First-principles data

- PbTiO4 (C2/c): r²SCAN+rVV10 bulk modulus 167 GPa
- Pd₂Cd₃ (C2/m): r²SCAN+rVV10 shear modulus 31 GPa, Young's modulus 86 GPa
- CsIr₂Sb₂ (I4/mmm): r²SCAN+rVV10 volume 27.4 Å³ per atom
- PdPtCdSn (Cmcm), (010) surface: DFT-PBEsol work function 4.67 eV
- LiSr2Nb5O10 (Cmc21): DFT-r2SCAN net moment 0.00 μB per atom
- LaYSiO₄Te (Pbcm): DFT-r2SCAN net moment 0.00 μB per atom
- HgIn₂Te₂ (001) surface (P2₁/m): r²SCAN+rVV10 work function 4.45 eV
- La₈ZnGa₁₆O₃₅ (C2/m): DFT-HSE06 volume 13.5 Å³ per atom